Simulation summary

H3O⁺-mediated Ge–O bond hydrolysis in Ge(OH)3–OGe(OH)3 (GeO2 cluster model) in aqueous solution, associative attack at 1 molar etchant, with 2 more water molecules included explicitly | ωB97M-V/SMD//B3LYP-D4 (remark: this method missed its lab check; probably too high, as the hydronium must stay beside the bond) | ΔE‡_elec(gas) contribution to ΔG‡ (25 °C): -111.5 kJ mol⁻¹ | continuum solvation contribution to ΔG‡ at 25 °C: 83.9 kJ mol⁻¹ | zero-point energy contribution to the Gibbs free energy of activation at 25 °C: 13.4 kJ mol⁻¹ | ΔH‡_thermal (25 °C, excl. ZPE): -2.0 kJ mol⁻¹ | −TΔS‡ at 25 °C: 56.5 kJ mol⁻¹
polar orthorhombic (Pca21) Hf0.5Zr0.5O2 with Se on 1.56% of the anion sites, σ = 0, Hf16Zr16O63Se SQS (one configuration), homogeneous P reversal through Pbcm, O anions traversing the metal planes | r2SCAN+rVV10 (remark: not checked against measurements) | ferroelectric switching barrier: 127.5 meV per formula unit | energy difference between the reversed and initial states at fixed dopant positions: 0.8 meV per formula unit | Ps = ΔP/2 along the c axis: 65.6 μC/cm2
a shorted capacitor of polar (Pca21) Hf0.5Zr0.5O2 (001) between RuAl(110) electrodes, 8 cation planes thick, ordered alloy, CsCl-type RuAl strained to fit the film, abrupt single-domain model, polarization counted from cubic fluorite, with 1 O removed for each outermost cation at its top interface, polarized toward the top interface | RPBE on r2SCAN+rVV10 geometries (remark: not checked against measurements; a band edge may be pinned at the Fermi level) | internal electric field along the film normal (positive along the polarization): -5.5 MV/cm
bare CoSi2(111), ending in a Si-Co-Si trilayer, ordered monolayer of the carboxylic acid C11H5F17O2 (R-COOH → RCOO* + ½ H2, R = 1H,1H,2H,2H-perfluorodecyl) | optB88-vdW on rev-vdW-DF2 geometries (remark: not checked against measurements; a small difference, which magnifies errors) | energy change per molecule added on taking the packing density from 2.34 to 2.73 per nm² (negative if energy is released): -1.3 eV | energy change per molecule added on taking the packing density from 2.73 to 3.28 per nm² (negative if energy is released): -3.3 eV
hydroxylated monoclinic HfO2(001), with 7.6 bridging OH per nm², Mo atom (bonded to 6 F, and to O of the surface) of intact adsorbed MoF6, coverage 0.95 per nm² | r2SCAN on r2SCAN+rVV10 geometries (remark: at best metastable, as a reacted form is lower; less sure, as electrons probably drifted into a level that the hole pulls down) | Mo Bader charge (core-hole state, incl. hole charge): 2.78 e | core-hole-induced increase in the adsorbate's Bader electron count (overestimates CT): 0.67
amorphous InGaZnO4 (cooled at 3 K/ps), O atom (neighbours Ga at 1.90 Å (which has 4 O), Ga at 1.92 Å (4 O), Zn at 1.98 Å (4 O), In at 2.39 Å (6 O)), defect-free, quenched sample 8, 1 eV broadening, energy scale calibrated to ZnO's measured peak | r2SCAN with half a core hole (remark: not checked against measurements; a learned potential made the glass) | X-ray absorption cross-section σ at O K-edge peak 1 of 3: 1.17 Mb | X-ray absorption cross-section σ at the 2nd of 3 O K-edge peaks: 1.23 Mb | O K-edge XANES peak cross-section (peak 3 of 3): 1.31 Mb
wet-chemical oxidation of the Si-H bond in a Si(SiH3)F2-H cluster representing silicon by aqueous HO2⁻, stepwise oxidative pathway, 1 M etchant, 3 added explicit waters | r2SCAN-D4/SMD//B3LYP-D4 (remark: this method missed its lab check) | overall free-energy barrier ΔG‡ (25 °C, largest climb from the reactants or any earlier minimum): 65.1 kJ mol⁻¹ | per-bond log10 TST rate (rate in s⁻¹) for 1 M etchant at T = 25 °C: 1.4
α-cristobalite SiO2(101) with 4.9 single silanols per nm², band of the Hf-O stretch of O bonded to Hf and Si (mixed with the Si-O stretch of O bonded to Hf and Si; one mode per cell) at the reacting site after the step Hf-O-H* + SiH3(NiPr2) → Hf-O-SiH3* + HNiPr2 (earlier: HfCl4 binds at O-H and loses Cl as HCl, then H2O replaces the grafted group's Cl with OH, releasing HCl (three times)), 1.6 nm² cell | PBEsol (remark: not checked against measurements; the product may have lower forms; less sure, as it couples to atoms that were held) | IR intensity per cell with the field normal to the surface: 60 km/mol
amorphous Al2O3 film on amorphous InGa3Zn2O8, Zn atom (bonded to 3 O at 1.97 to 2.19 Å and 1 Ga at 2.39 Å; 1.9 Å from the defect's centre; 0.2 Å into the amorphous InGa3Zn2O8 from the interface) at an O vacancy (charge 0; 0.2 Å into the amorphous InGa3Zn2O8 from the interface) in a stack | PBEsol ΔSCF on HSE06 geometries (remark: atoms' shifts narrowly missed their lab check; one small model of the interface) | Zn 2p XPS peak shift toward higher binding energy from the average position inside the amorphous InGa3Zn2O8 before the defect is introduced: 0.42 eV | initial-state Zn 2p CLS vs. the mean line of the defect-free a-InGa3Zn2O8 interior: 0.87 eV | Zn 2p final-state shift, referenced to the mean peak position in the interior of the pristine amorphous InGa3Zn2O8: -0.45 eV
amorphous multicomponent oxide with In, Ga and Zn cations in a mole ratio of 3:1:1, O atom (bonded to 2 In and 2 Zn; to 2 In and 1 Zn without the defect; 2.63 Å from the defect) at an O vacancy holding one H (charge -1; as H on metal; the missing O was bonded to 2 In and 2 Zn; nearest metals Zn at 1.7 Å, In at 2.2 Å, Zn at 2.3 Å, In at 2.6 Å and Zn at 3.7 Å) | r2SCAN (remark: not checked against measurements; a learned potential made the glass; it may ionize in a larger cell; metals trap two of the electrons, and in HSE06 such forms are almost never as stable as charge +1; without the cell's charged background, about 0.2 eV higher per unit of positive charge; with the core hole its sign may differ) | initial-state chemical shift of the O 1s binding energy from its mean in the defect-free film: 0.01 eV | initial-state ΔBE(O 1s) vs. the same atom without the defect: 0.20 eV
substitutional Cu on the Ru site at the Σ7(321)[-111] symmetric tilt grain boundary in CsCl-type RuAl, 1.0 at/nm² of solute | r2SCAN | nearest-neighbour Cu–Al spacing (minimum): 2.44 Å | nearest-neighbour Cu–Ru spacing (minimum): 2.72 Å | q_Bader(Cu solute): -1.20 e | expansion normal to the boundary relative to the clean boundary: -0.03 Å
clean AlAs(110) surface, reaction Ga(C2H5)3(g) → Ga(C2H5)2* + C2H5* (dissociative adsorption; Ga(C2H5)2 goes to the As atom and C2H5 to the Al atom) at two bonded surface atoms (bare Al and bare As), 1.36 nm² simulation cell | rev-vdW-DF2//r2SCAN+rVV10 (remark: r2SCAN+rVV10 missed its lab check on barriers; a lower path may exist) | barrier height referenced to the adsorbed state: 0.21 eV | ΔETS with reactants at infinite separation as reference: -1.13 eV | Ea,rev: 0.57 eV | overall reaction barrier, maximum energy rise from any state to a subsequent state: 0.21 eV
the reaction HCHO* → HCO* + H* on Ir(111) precovered with 2.5 Me-amd per nm², 1.61 nm² cell, Me-amd: N,N'-dimethylacetamidinate | rev-vdW-DF2 (remark: this method missed its lab check on clean surfaces' barriers) | activation energy (Ea) relative to the adsorbed reactant state: 0.12 eV | Ea of the reverse step, with the products adsorbed apart as the reference: 0.69 eV
wet-etch cleavage of the Si-O bond of Si(CF3)(OH)2-OSiH3 by HF2⁻ in water (cluster stand-in for a low-k film or silane monolayer), associative attack at 1 molar etchant, with 3 more water molecules included explicitly | r2SCAN-D4/SMD//B3LYP-D4 (remark: this method missed its lab check; in ωB97M-V/SMD it lies below a neighboring minimum, so is no barrier from that side; the vibrations don't confirm a saddle) | G(TS2) − G(separated reactants) for H transfer at 25 °C: 0.1 kJ mol⁻¹
a-InGaO (In:Ga = 3:1), In atom (bonded to 6 O at 2.07 to 2.52 Å), pristine, quenched model 7 | r2SCAN with semicore states (remark: such values missed their lab check, which had only other elements; a learned potential made the glass) | C_Q (e²qQ/h) of ¹¹⁵In: -177 MHz
Hf0.5Zr0.5O2 in the tetragonal P42/nmc phase with 12.5% titanium substitution on the cation sublattice, lattice-matched to the polar phase's (001) plane under -2% biaxial strain, own minimum-energy orientation, cation disorder from a single Hf14Zr14Ti4O64 SQS | r2SCAN+rVV10 (remark: the tetragonal cell is distorted, and is tetragonal only on average) | cell volume normalised by the number of cation sites: 33.11 Å^3 | average biaxial film stress σf (compressive negative): -4.2 GPa
substitutional Mg on Cu sites at the (112)[1-10] symmetric tilt grain boundary of θ-phase CuAl2, Γ = 1/0.83 atoms/nm² | RPBE (remark: not checked against measurements; the fracture surfaces are metastable) | Rice-Wang strengthening energy per solute atom (positive = strengthening, negative = embrittling), solute left at its as-cleaved site: -0.37 eV
substrate-free ZrO2 film 6 cation layers thick, cut parallel to the (001) plane of the tetragonal P42/nmc crystal, indexed in a 3.6 × 3.6 × 5.2 Å basis, double-sided HF adsorption, 2 per side per 26 Å² cell | HSE06 on r2SCAN+rVV10 geometries (remark: not checked against measurements; the bare film is only metastable; it may have no barrier to the lower form; sensitive to the arrangement of H; only metastable) | shift in bulk-based ionization potential from the bare-slab value (averaged over both surfaces): -0.02 eV
zinc-blende cadmium telluride in F-43m, #216, F_{Te}-Va_{Cd}, ground-state structure at each charge state q | r2SCAN (remark: not checked against measurements) | ΔV_rel (q = -1, EF = EV): -30.7 Å^3 | relaxation volume for q = -1, EF at the CBM: -43.4 Å^3 | biaxial strain coefficient of the defect formation energy ((001) plane, tensile positive), lowest value over all orientations, charge state -1, Fermi energy at the valence-band edge: 36 meV/% | largest (most positive) strain derivative of the formation energy among defect orientations, (001) biaxial tension, charge state -1, Fermi level at the valence band maximum: 79 meV/% | lowest slope of formation energy vs. tensile strain among defect orientations, uniaxial stress along [110], charge -1, Fermi level at the valence band maximum: 18 meV/% | maximum strain derivative of the defect formation energy over orientations, uniaxial tension along [110], charge state -1, Fermi level at the VBM: 61 meV/%
amorphous Ga-Zn oxide (Ga:Zn = 2:1), Ga atom (bonded to 4 O at 1.82 to 1.88 Å) (the higher in coupling of 2 such), defect-free, quenched sample 6 | r2SCAN with semicore states (remark: such values missed their lab check; a learned potential made the glass) | C_Q (e²qQ/h) of ⁷¹Ga: 18.8 MHz
the aqueous cleavage of the Si-O bond of SiF3-OSiH3 (a cluster model of SiO2) by H3PO4 with H3O⁺, 3 further explicit waters, etchant at 1 mol/L, its parts already together, associative path | ωB97M-V/SMD//B3LYP-D4 (remark: this method missed its lab check) | ΔGRC relative to isolated reactants (T = 25 °C): 31.4 kJ mol⁻¹ | G(TS1) − G(separated reactants) for Si–O formation at 25 °C: 41.4 kJ mol⁻¹ | free-energy difference at 25 °C (first intermediate, an adduct, minus separated reactants): 23.3 kJ mol⁻¹ | G(TS2) − G(separated reactants) for H transfer at 25 °C: 46.5 kJ mol⁻¹ | ΔG(IM2) relative to isolated reactants (adduct, T = 25 °C): 44.3 kJ mol⁻¹ | free energy of the product complex with respect to the isolated reactants at 25 °C: 34.2 kJ mol⁻¹
beta-silicon nitride, Ge_{Si}-P_{Si}, net magnetization 1 μB (q = 0), 0 μB (q = -1), metastable geometry for q = -1 | HSE06 (remark: one charge is never the lowest (negative U)) | transition level ε(−/0) measured from the VBM: 4.30 eV | transition level ε(−/0) measured down from the CBM: 1.47 eV
amorphous multicomponent oxide with In, Ga and Zn cations in a mole ratio of 1:1:2, O atom (bonded to 2 In, 1 Ga and 1 Zn; to 1 In, 1 Ga and 1 Zn without the defect; 3.30 Å from the defect) at an O vacancy (charge +2; the missing O was bonded to 1 In and 2 Ga; nearest metals Ga at 1.8 Å, In at 2.4 Å, Ga at 2.7 Å, Ga at 3.2 Å and In at 3.6 Å) | HSE06 on r2SCAN geometries (remark: such values missed their lab check; a learned potential made the glass) | ¹⁷O QCC (C_Q): -3.51 MHz
cubic gallium phosphide, Mg_{Ga}-Va_{Ga}, ground-state structure at each charge state q | r2SCAN (remark: not checked against measurements) | minimum eigenvalue of the elastic dipole tensor P(q = -2), electron chemical potential at the VBM (positive for a defect that expands the host): -22.5 eV | second-largest principal value of the elastic dipole tensor Pij at q = -2 with the Fermi level at the valence band edge (positive sign for expansion): -0.1 eV | maximum eigenvalue of the elastic dipole tensor Pij for q = -2 and EF = E_VBM (positive = expansive): 1.0 eV